Calculated properties

[PW91] Ni3Fe (R-3m), (0001) in-plane biaxial strain of +3%: D(E) averaged from about 0.2 eV below to about 0.2 eV above E_F = 1.242 states/eV per atom, Fermi-surface average of v_F = 2.622 10⁵ m/s, spin polarization ratio near the Fermi energy = -72.79 %, largest single-site spin moment (m_max) = 2.671 μ_B [measured: unstrained Fe0.25Ni0.75 (Pm-3m): ordered moment = 3.1 μB (single crystal, for Fe, 300 K, atomically ordered, neutron scattering)]
[PBEsol] Ir2Ni2SiGe3 (Pm), +3% (001) biaxial strain, out-of-plane dimension fixed: D(E) averaged from about 0.2 eV below to about 0.2 eV above E_F = 0.318 states/eV per atom, energy difference ΔE with respect to the unstrained lattice = 30.29 meV/atom, mean in-plane stress (negative in compression) = 10.93 GPa